Calculated properties

Task: estimate the PBEsol result for wurtzite AlN alloyed with Li and Ta at 12.5% and 12.5% of the cation sites, respectively (stress-free, one quasi-random Al36Li6Ta6N48 cell, uniform polarization reversal through the layered hexagonal structure) (remark: not checked against measurements).
Answer: ferroelectric switching barrier 48.3 meV per formula unit, energy of the switched state relative to the initial state, with the dopant sites unchanged -36.9 meV per formula unit and spontaneous polarization P_s (half the switched charge along c) 107.8 μC/cm²

Task: estimate the HSE06 on r2SCAN+rVV10 geometries result for polar o-HfO2 with 6.25% of the cations replaced by La and 1.56% of the O sites left vacant as compensation ((111) film at +3% biaxial strain, one quasi-random Hf30La2O63 cell, uniform polarization reversal with oxygen crossing the cation planes, through Pbcm) (remark: not checked against measurements).
Answer: ferroelectric switching barrier 195.1 meV per formula unit

Task: estimate the LDA result for titanium-doped Hf0.75Zr0.25O2 in the polar Pca2_1 phase, Ti on 6.25% of cation sites (stress-free, one quasi-random Hf23Zr7Ti2O64 cell, uniform polarization reversal with the polar and spacer layers swapping roles) (remark: not checked against measurements; another path to the same state is lower).
Answer: ferroelectric switching barrier 117.2 meV per formula unit

Task: estimate the r2SCAN+rVV10 result for the polar Pca2₁ phase of Hf0.5Zr0.5O2 with 3.12 cat.% La and H on 1.56% of anion sites (stress-free, one quasi-random Zr16Hf15LaO63H cell, uniform polarization reversal with oxygen crossing the cation planes, through Pbcm) (remark: not checked against measurements).
Answer: ferroelectric switching barrier 144.8 meV per formula unit, energy of the switched state relative to the initial state, with the dopant sites unchanged 1.0 meV per formula unit and spontaneous polarization P_s (half the switched charge along c) 66.5 μC/cm²

Q: What does HSE06 on r2SCAN+rVV10 geometries give for ZrO2 (polar orthorhombic, No. 29) doped with Ca and W on 6.25% and 6.25% of the cation sites respectively (stress-free, one quasi-random Zr28Ca2W2O64 cell, lowest unconstrained path found for polarization reversal in 32 formula units) (remark: not checked against measurements)?
A: The ferroelectric switching barrier is 5.7 meV per formula unit.

Q: What does r2SCAN+rVV10 give for polar orthorhombic (Pca21) Hf0.5Zr0.5O2 ((011) film at +1% biaxial strain, one quasi-random Hf16Zr16O64 cell, lowest unconstrained path found for polarization reversal in 32 formula units) (remark: not checked against measurements; the saddle is unconfirmed)?
A: The ferroelectric switching barrier is 22.7 meV per formula unit.

Q: What does HSE06 on r2SCAN+rVV10 geometries give for Cd-substituted wurtzite ZnO (8.33% cation-site substitution) ((0001) film at +2% biaxial strain, one quasi-random Zn44Cd4O48 cell, lowest unconstrained path found for polarization reversal in 48 formula units) (remark: not checked against measurements)?
A: The ferroelectric switching barrier is 50.7 meV per formula unit.

Task: estimate the LDA result for Al0.75Sc0.25N (wurtzite, compensated vacancies, cation sites 2.08% vacant, N sites 2.08% vacant) (stress-free, one quasi-random Al35Sc12N47 cell, uniform polarization reversal through the layered hexagonal structure) (remark: not checked against measurements).
Answer: ferroelectric switching barrier 56.0 meV per formula unit and energy of the switched state relative to the initial state, with the dopant sites unchanged 2.4 meV per formula unit

Q: What does PBEsol give for polar o-ZrO2 with 6.25% of the cations replaced by La and 1.56% of the O sites left vacant as compensation ((001) film at -1% biaxial strain, one quasi-random Zr30La2O63 cell, lowest unconstrained path found for polarization reversal in 32 formula units) (remark: not checked against measurements)?
A: The ferroelectric switching barrier is 28.8 meV per formula unit.

Task: estimate the HSE06 on r2SCAN+rVV10 geometries result for cerium-doped HfO2 in the polar Pca2_1 phase, Ce on 12.5% of cation sites ((111) film at -2% biaxial strain, one quasi-random Hf28Ce4O64 cell, uniform polarization reversal with oxygen crossing the cation planes, through Pbcm) (remark: not checked against measurements).
Answer: ferroelectric switching barrier 176.3 meV per formula unit

Q: What does HSE06 on r2SCAN+rVV10 geometries give for polar orthorhombic (Pca21) HfO2 with Ca on 3.12% of the cation sites and Mo on 3.12% of the cation sites (stress-free, one quasi-random Hf30CaMoO64 cell, uniform polarization reversal with oxygen crossing the cation planes, through Pbcm) (remark: not checked against measurements)?
A: The ferroelectric switching barrier is 187.6 meV per formula unit.

Q: What does LDA give for wurtzite AlN alloyed with Be and Zr at 8.33% and 8.33% of the cation sites, respectively (stress-free, one quasi-random Al40Be4Zr4N48 cell, lowest unconstrained path found for polarization reversal in 48 formula units) (remark: not checked against measurements)?
A: The ferroelectric switching barrier is 75.3 meV per formula unit.

Task: estimate the r2SCAN+rVV10 result for HfO2 (polar orthorhombic, No. 29) doped with Y and P on 3.12% and 3.12% of the cation sites respectively (stress-free, one quasi-random Hf30YPO64 cell, uniform polarization reversal with the polar and spacer layers swapping roles) (remark: not checked against measurements; another path to the same state is lower).
Answer: ferroelectric switching barrier 95.6 meV per formula unit

Q: What does r2SCAN+rVV10 give for wurtzite AlN alloyed with Ga and Lu at 16.7% and 16.7% of the cation sites, respectively (stress-free, one quasi-random Al32Ga8Lu8N48 cell, lowest unconstrained path found for polarization reversal in 48 formula units) (remark: not checked against measurements)?
A: The ferroelectric switching barrier is 74.8 meV per formula unit.

Task: estimate the r²SCAN result for wurtzite GaN with Zn on 8.33% of the cation sites and Zr on 8.33% of the cation sites ((0001) film at -2% biaxial strain, one quasi-random Ga40Zn4Zr4N48 cell, lowest unconstrained path found for polarization reversal in 48 formula units) (remark: not checked against measurements).
Answer: ferroelectric switching barrier 107.4 meV per formula unit

Q: What does r²SCAN give for orthorhombic Pca2₁ ZrO2 ((101) film at +2% biaxial strain, uniform polarization reversal with the polar and spacer layers swapping roles) (remark: not checked against measurements)?
A: The ferroelectric switching barrier is 24.0 meV per formula unit and the spontaneous polarization P_s (half the switched charge along c) is 44.8 μC/cm².

Task: estimate the r²SCAN result for HfO2 (polar orthorhombic, No. 29) doped with Y and Mo on 6.25% and 3.12% of the cation sites respectively (stress-free, one quasi-random Hf29Y2MoO64 cell, uniform polarization reversal with the polar and spacer layers swapping roles) (remark: not checked against measurements; another path to the same state is lower).
Answer: ferroelectric switching barrier 55.6 meV per formula unit

Task: estimate the HSE06 on r2SCAN+rVV10 geometries result for wurtzite GaN alloyed with Ca and Ti at 16.7% and 16.7% of the cation sites, respectively ((0001) film at 0% biaxial strain, one quasi-random Ga32Ca8Ti8N48 cell, uniform polarization reversal through the layered hexagonal structure) (remark: not checked against measurements).
Answer: ferroelectric switching barrier 394.0 meV per formula unit

Q: What does PBEsol give for wurtzite GaN alloyed with Sr and Ge at 8.33% and 8.33% of the cation sites, respectively (stress-free, one quasi-random Ga40Sr4Ge4N48 cell, lowest unconstrained path found for polarization reversal in 48 formula units) (remark: not checked against measurements)?
A: The ferroelectric switching barrier is 83.6 meV per formula unit.

Q: What does r²SCAN give for La,Y-codoped polar orthorhombic (Pca2_1) HfO2 with La on 3.12% and Y on 3.12% of the cation sites and compensating vacancies on 1.56% of the O sites (stress-free, one quasi-random Hf30LaYO63 cell, uniform polarization reversal with oxygen crossing the cation planes, through Pbcm) (remark: not checked against measurements)?
A: The ferroelectric switching barrier is 165.4 meV per formula unit, the energy of the switched state relative to the initial state, with the dopant sites unchanged is -3.9 meV per formula unit and the spontaneous polarization P_s (half the switched charge along c) is 67.6 μC/cm².

Q: What does HSE06 on r2SCAN+rVV10 geometries give for polar orthorhombic (Pca21) HfO2 with Sr on 6.25% of the cation sites and Nb on 12.5% of the cation sites (stress-free, one quasi-random Hf26Nb4Sr2O64 cell, uniform polarization reversal through the tetragonal structure) (remark: not checked against measurements; the tetragonal structure is distorted)?
A: The ferroelectric switching barrier is 42.9 meV per formula unit.

Q: What does r²SCAN give for wurtzite GaN alloyed with Be and Ti at 16.7% and 16.7% of the cation sites, respectively (stress-free, one quasi-random Ga32Be8Ti8N48 cell, lowest unconstrained path found for polarization reversal in 48 formula units) (remark: not checked against measurements)?
A: The ferroelectric switching barrier is 88.2 meV per formula unit.

Task: estimate the r²SCAN result for HfO2 (polar orthorhombic, No. 29) doped with La and Ta on 6.25% and 6.25% of the cation sites respectively ((001) film at +2% biaxial strain, one quasi-random Hf28La2Ta2O64 cell, uniform polarization reversal with oxygen crossing the cation planes, through Pbcm) (remark: not checked against measurements).
Answer: ferroelectric switching barrier 186.0 meV per formula unit, energy of the switched state relative to the initial state, with the dopant sites unchanged 0.1 meV per formula unit and spontaneous polarization P_s (half the switched charge along c) 75.7 μC/cm²

Q: What does PBEsol give for polar o-HfO2 with 6.25% of the cations replaced by In and 1.56% of the O sites left vacant as compensation ((111) film at 0% biaxial strain, one quasi-random Hf30In2O63 cell, lowest unconstrained path found for polarization reversal in 32 formula units) (remark: not checked against measurements)?
A: The ferroelectric switching barrier is 52.6 meV per formula unit.

Task: estimate the HSE06 on r2SCAN+rVV10 geometries result for Hf0.5Zr0.5O2 (polar orthorhombic, No. 29) doped with Mg and Nb on 6.25% and 12.5% of the cation sites respectively (stress-free, one quasi-random Hf13Zr13Nb4Mg2O64 cell, uniform polarization reversal with oxygen crossing the cation planes, through Pbcm) (remark: not checked against measurements).
Answer: ferroelectric switching barrier 172.1 meV per formula unit

Q: What does r2SCAN+rVV10 give for ZrO2 (polar orthorhombic, No. 29) doped with Sr and W on 6.25% and 6.25% of the cation sites respectively (stress-free, one quasi-random Zr28Sr2W2O64 cell, lowest unconstrained path found for polarization reversal in 32 formula units) (remark: not checked against measurements; its saddle is one of uniform reversal)?
A: The ferroelectric switching barrier is 6.8 meV per formula unit.

Q: What does r²SCAN give for polar orthorhombic (Pca21) ZrO2 with Ba on 6.25% of the cation sites and compensating vacancies on 3.12% of the O sites ((111) film at 0% biaxial strain, one quasi-random Zr30Ba2O62 cell, uniform polarization reversal with oxygen crossing the cation planes, through Pbcm) (remark: not checked against measurements)?
A: The ferroelectric switching barrier is 121.5 meV per formula unit, the energy of the switched state relative to the initial state, with the dopant sites unchanged is 0.1 meV per formula unit and the spontaneous polarization P_s (half the switched charge along c) is 61.6 μC/cm².

Q: What does HSE06 on r2SCAN+rVV10 geometries give for polar orthorhombic (Pca21) HfO2 with Ba on 3.12% of the cation sites and Nb on 6.25% of the cation sites (stress-free, one quasi-random Hf29Nb2BaO64 cell, uniform polarization reversal with the polar and spacer layers swapping roles) (remark: not checked against measurements; may be too low, as this method's own top may lie elsewhere; another path to the same state is lower)?
A: The ferroelectric switching barrier is 29.7 meV per formula unit.

Q: What does LDA give for Y,Gd-codoped polar orthorhombic (Pca2_1) HfO2 with Y on 6.25% and Gd on 6.25% of the cation sites and compensating vacancies on 3.12% of the O sites (stress-free, one quasi-random Hf28Y2Gd2O62 cell, uniform polarization reversal with the polar and spacer layers swapping roles) (remark: not checked against measurements)?
A: The ferroelectric switching barrier is 44.6 meV per formula unit, the energy of the switched state relative to the initial state, with the dopant sites unchanged is 42.0 meV per formula unit and the spontaneous polarization P_s (half the switched charge along c) is 43.5 μC/cm².

Q: What does PBEsol give for polar orthorhombic (Pca21) Hf0.5Zr0.5O2 with Eu on 6.25% of the cation sites and compensating vacancies on 1.56% of the O sites (stress-free, one quasi-random Hf15Zr15Eu2O63 cell, lowest unconstrained path found for polarization reversal in 32 formula units) (remark: not checked against measurements)?
A: The ferroelectric switching barrier is 39.2 meV per formula unit.

Task: estimate the HSE06 on r2SCAN+rVV10 geometries result for polar o-Hf0.75Zr0.25O2 with 3.12% of the cations replaced by Mg and 1.56% of the O sites left vacant as compensation (stress-free, one quasi-random Hf23Zr8MgO63 cell, uniform polarization reversal through the tetragonal structure) (remark: not checked against measurements).
Answer: ferroelectric switching barrier 54.0 meV per formula unit

Task: estimate the HSE06 on r2SCAN+rVV10 geometries result for the polar Pca2₁ phase of ZrO2 with 3.12 cat.% Y and Cl on 1.56% of anion sites (stress-free, one quasi-random Zr31YO63Cl cell, uniform polarization reversal with the polar and spacer layers swapping roles) (remark: not checked against measurements; the band's highest image may be no saddle; may be too low, as this method's own top may lie elsewhere; another path to the same state is lower).
Answer: ferroelectric switching barrier 33.8 meV per formula unit